When ZrNbSi in I4/mmm is calculated with DFT-r2SCAN, the ΔHf is -0.8 eV atom⁻¹.
When KIr2SbAs in P4/nmm is calculated with DFT-r2SCAN, the ΔHf is -0.4 eV atom⁻¹.
When Cs2AgYCl6 in Fm-3m is calculated with r2SCAN+rVV10, the ΔHf is -2.2 eV atom⁻¹.
We ran r2SCAN+U on Fe3Br5F2 in P2/m and found that its ΔHf is -1.3 eV atom⁻¹.
We ran DFT-r2SCAN on SnB6O4N4 in C2 and found that its ΔHf is -1.7 eV atom⁻¹.
When NaMnSnO4 in Pnma is calculated with r2SCAN+U+rVV10, the ΔHf is -2.0 eV atom⁻¹.
When Cs2Li2SnSe4 in Ibam is calculated with DFT-PBE, the ΔHf is -1.1 eV atom⁻¹.
We ran r2SCAN+rVV10 on hexagonal Na3P in P63/mmc and found that its ΔHf is -0.5 eV atom⁻¹. In experiments on Na3P (P63/mmc), the formation enthalpy is -32 kcal/mol (Na3As type).
We ran DFT-r2SCAN on Ca3UO6 (tricalcium uranate) in R-3 and found that its ΔHf is -3.4 eV atom⁻¹. Experimentally, Ca3UO6 (phase not stated) has a formation enthalpy of -3305.4 kJ/mol (298.15 K, solution calorimetry).
When Bi2MgO6 in P42/mnm is calculated with r2SCANh, the ΔHf is -1.4 eV atom⁻¹.
When Cs2Ba2V3F12 in P-3 is calculated with r2SCAN+U, the ΔHf is -3.4 eV atom⁻¹.
When Sr2CdGe2O7 in C2/c is calculated with DFT-r2SCAN, the ΔHf is -2.2 eV atom⁻¹.
When V2O(PO4) in I41/amd is calculated with r2SCAN+U, the ΔHf is -2.5 eV atom⁻¹.
When Li7Ga2 in P-3m1 is calculated with DFT-PBE, the ΔHf is -0.2 eV atom⁻¹.
When Lu4Ir7Si6 in Im-3m is calculated with DFT-r2SCAN, the ΔHf is -1.1 eV atom⁻¹.
We ran DFT-HSE06 on Li4TeO5 in P-1 and found that its ΔHf is -1.8 eV atom⁻¹.
We ran DFT-r2SCAN on D024 TiNi3 and found that its ΔHf is -0.5 eV atom⁻¹. Measurements on it find a formation enthalpy of -140.16 kJ/mol (298 K).
We ran r2SCAN+U on FeTa2VO8 in P2 and found that its ΔHf is -2.8 eV atom⁻¹.
When EuNb2VN4 in P-3m1 is calculated with DFT-r2SCAN, the ΔHf is -1.3 eV atom⁻¹.
When BiHfTaS6 in R3 is calculated with DFT-r2SCAN, the ΔHf is -1.1 eV atom⁻¹.
When Li3Ir3In2 in Pn-3m (no spin) is calculated with DFT-r2SCAN, the ΔHf is -0.2 eV atom⁻¹.
We ran DFT-r2SCAN on Ba3Al7 in Cmcm and found that its ΔHf is -0.2 eV atom⁻¹.
We ran DFT-r2SCAN on Ba3PbBr8 in I4/mmm and found that its ΔHf is -2.2 eV atom⁻¹.
We ran r2SCAN+U on Ba3VO3(BO3) in P-3 and found that its ΔHf is -2.9 eV atom⁻¹.
When MnGeO4 in I41md is calculated with r2SCAN+U+rVV10, the ΔHf is -1.9 eV atom⁻¹.
We ran DFT-r2SCAN on BaSn(BO3)2 in R-3 and found that its ΔHf is -2.6 eV atom⁻¹.
When SrAgGe in P63/mmc (NM calculation) is calculated with DFT-r2SCAN, the ΔHf is -0.5 eV atom⁻¹.
We ran r2SCAN+U on Cs2CrBr4 in I4/mmm and found that its ΔHf is -1.6 eV atom⁻¹.
When SiO2 in P63/mmc is calculated with DFT-r2SCAN, the ΔHf is -3.0 eV atom⁻¹. Measurements on SiO2 (alpha quartz, P3121) find a formation enthalpy of -3.146 eV/atom (single crystal, 298.15 K).
We ran DFT-r2SCAN on LaTiTaO6 in C2 and found that its ΔHf is -3.5 eV atom⁻¹.
We ran r2SCANh on RbRu(CO3)2 in R-3 and found that its ΔHf is -1.5 eV atom⁻¹.
We ran r2SCAN+rVV10 on CsCrVCl6 in P3m1 and found that its ΔHf is -1.8 eV atom⁻¹.